Simulation summary

## Eu2Co3Ge5 (Ibam)
PBE+U results
formation energy: -0.40 eV/atom

## Y5Ga4 (C2/m)
GGA-PBEsol results
formation energy: -0.62 eV/atom

## BaSr3Mg4Bi4S2 (Amm2)
GGA-PBEsol results
formation energy: -0.98 eV/atom

## Cr2Rh3 (I4/mmm)
GGA-PBEsol results
formation energy: 0.14 eV/atom

## Ni3Ga (Fm-3m)
r²SCAN results
formation energy: -0.24 eV/atom

## Ni4Sn3Bi (Cm)
SevenNet-0 (machine-learned potential) results
formation energy: -0.20 eV/atom

## Co2Ni3Cu2Al7 (Amm2)
MS1 results
remark: doubtful: it includes the strain energy of another functional's geometry
formation energy: -0.57 eV/atom

## Pb4SSeTe2 (Fmmm)
GGA-PBEsol results
formation energy: -0.43 eV/atom

## Y3Pd3Al2Cd (Amm2)
PET-OMat-S (machine-learned potential) results
formation energy: -0.83 eV/atom

## barium orthogermanate (Ba2GeO4) (Ama2)
SCAN results
remark: doubtful: it includes the strain energy of another functional's geometry
formation energy: -2.69 eV/atom

## Sr2CoZnO2Se2 (P3m1)
HSE results
formation energy: -1.93 eV/atom

## TaMnNi2 (P4/mmm)
LDA results
remark: doubtful: it includes the strain energy of another functional's geometry
formation energy: -0.23 eV/atom